ordered Ga0.2Al0.8N (Imm2), C atom occupying a N lattice site (next to 2 Al and 2 Ga), 20% C / PBE0 / calculated E_gap (HOMO-LUMO): 0.000 eV
Ge7Si9 (P3m1), P substituting for Si (site 4 of 9), 1 in 27 / DFT (PBEsol) / calculated E_gap (HOMO-LUMO): 0.000 eV
In2AlAs2Sb (P3m1) / AM05 / calculated E_gap (HOMO-LUMO): 0.000 eV
MoSn2 (P6222) / DFT (PBEsol) / calculated E_gap (HOMO-LUMO): 0.184 eV
Sn3Si8Ge (P31m), Sb substituting for Si (next to 1 Si and 3 Sn), 12.5% Sb / r2SCAN meta-GGA / calculated E_gap (HOMO-LUMO): 0.000 eV
Cd2SeTe (R3m), I substituting for Se, 1 in 7 / DFT-LDA / calculated E_gap (HOMO-LUMO): 0.000 eV
CrTaO4 (Cmmm), under -3% of biaxial strain in the (001) plane ({001} on the underlying tetragonal axes) / DFT (PBE) / calculated E_gap (HOMO-LUMO): 0.000 eV
ordered WS0.5Se0.5Te (P3m1), P atom occupying a S lattice site, 1 in 4 / rev-vdW-DF2 (remark: doubtful: the moment doesn't fit the electron count, so bands are partly filled on this k-mesh) / calculated E_gap (HOMO-LUMO): 0.000 eV
Ga3PAs2 (P3m1), neutral missing P atom (site 1 of 2), 36-atom cell / DFT-LDA / calculated E_gap (HOMO-LUMO): 0.000 eV
SnGe2SeTe2 (P3m1), neutral Te interstitial, 24-atom cell / DFT (PBEsol) / calculated E_gap (HOMO-LUMO): 0.000 eV
ordered Ge0.75Si0.25 (P-6m2), As atom occupying a Ge lattice site (site 1 of 3), 1 in 24 / GFN1-xTB (tight binding) / calculated E_gap (HOMO-LUMO): 0.000 eV
In2Ga3AlN6 (P3m1), Se atom occupying a N lattice site (site 3 of 6), 1 in 24 / DFT-LDA / calculated E_gap (HOMO-LUMO): 0.000 eV